When rhombohedral Ba2CuO2Cl (No. 166) is calculated with r2SCAN meta-GGA, the modulus of rigidity is 16 GPa and the Young's modulus E is 42 GPa. When interstitial P in Cr5N6 (P63/mcm) is calculated with r2SCAN+U, the binding energy Eb of one inserted P atom is 0.63 eV, the ΔV on adding one P atom is 15.1 Å³ and the change in the cell's net magnetic moment due to a single phosphorus interstitial is 3.07 μB. When BaIn (Cmcm) is calculated with r2SCAN+rVV10, the net magnetization is 0.00 Bohr magnetons per atom. We ran r2SCAN+U on CuCr2O4 (I41/amd) and found that its modulus of rigidity is 83 GPa and its Young's modulus E is 218 GPa. We ran r2SCAN meta-GGA on the (10-10) surface of Ba3O (R-3) and found that its surface energy per unit area is 0.14 J m-2. We ran r2SCAN+rVV10 on trigonal Ca6N3HCl2 (No. 164) and found that its B0 is 63 GPa. When interstitial H in CdSnAsP (I212121) is calculated with the study of a defect (r2SCAN+rVV10, against HSE06's band edges), the E_form (mid-gap Fermi level, growth conditions favoring the defect) is 1.05 eV. We ran RPBE on the (001) face of monoclinic Fe6BP (No. 5) (remark: on (001), next to B and Fe) and found that its RPBE dissociative adsorption energy of N2 (adjacent fragments) is 0.63 eV. When hexagonal intermetallic Zr2V3Ru (No. 194) is calculated with r2SCAN meta-GGA, the formation energy is -0.27 eV/atom. We ran r2SCAN meta-GGA on the (112) face of tetragonal intermetallic MgPd (No. 123) and found that its E_vac − EF is 3.91 eV. When the (210) face of cubic calcium boride CaB12 (No. 225) is calculated with r2SCAN+rVV10, the surface energy per unit area is 2.91 J m-2. When interstitial S in MnCo2 (P-3m1) is calculated with r2SCAN meta-GGA, the binding energy Eb of one inserted S atom is -1.64 eV, the ΔV on adding one S atom is 18.4 Å³ and the change in the cell's net magnetic moment due to a single sulfur interstitial is 0.05 μB. As measured, Tl2Te3 (C2/c) has a band gap of 0.7 eV. When monoclinic thallium telluride Tl2Te3 (No. 15) is calculated with HSE06 hybrid DFT, the theoretical band gap Eg is 1.10 eV. When trigonal K2Ca2Si2O7 (No. 162) is calculated with DD-RSH-CAM, the theoretical DD-RSH-CAM direct–fundamental gap difference Eg,dir − Eg is 0.21 eV. When monoclinic Ag2Al2Te3Se (No. 5) is calculated with an optimally tuned hybrid with spin-orbit coupling, the theoretical band gap Eg is 2.50 eV. When tetragonal InGa3(NO2)4(NO3)16 (No. 82) is calculated with HSE06+D3, the theoretical band gap Eg is 3.82 eV. When γ-GaSe (No. 160) is calculated with vdW-DF3-opt2, the area-normalized exfoliation energy is 16.8 meV Å⁻², the monolayer ionization potential is 6.052 eV, the isolated-layer net areal moment density m/A is 0 μB per nm², the theoretical ΔE (lowest direct gap − fundamental gap, free-standing 1L) is 0.12 eV and the theoretical Eg(monolayer) − Eg(bulk) is 1.30 eV. We ran HSE06 with spin-orbit coupling where it matters, over all directions on olivine-type CaMgGeO4 and found that its CBM effective mass is 0.44 m0. We ran r2SCAN meta-GGA on monoclinic Al4Ge2O8(OH)F3 (No. 7) and found that its volume per atom is 9.7 Å^3/atom. When the (21-30) face of hexagonal actinium nitride AcN (No. 186) is calculated with r2SCAN+rVV10, the surface energy per unit area is 0.90 J m-2. We ran r2SCAN meta-GGA on ReMnIr6 (P-6m2) and found that its transport spin polarization (negative if minority spins dominate) is 0.00 %, its min. plasma freq. over all directions is 4.14 eV, its maximum plasma frequency over all directions is 4.17 eV, its resistivity–MFP product is 11.6 10⁻¹⁶ Ω m², its ρλ along the best axis is 10.3 10⁻¹⁶ Ω m² and its worst-axis ρλ product is 12.4 10⁻¹⁶ Ω m². We ran r2SCANh on rhombohedral ordered Mg0.5Hg0.5O (No. 166) and found that its volume per atom is 13.2 Å^3/atom. When orthorhombic strontium niobium oxide SrNb2O4 (No. 57) is calculated with r2SCAN meta-GGA, the acceptor ionisation energy in the hydrogen-like model is 76.4 meV, the acceptor Bohr radius is 8.3 Å and the total (electronic + ionic) dielectric constant ε0 for screening of a point charge is 11.4. When tetragonal intermetallic Ta2Mo3 (No. 139) is calculated with r2SCAN meta-GGA, the formation energy is -0.20 eV/atom.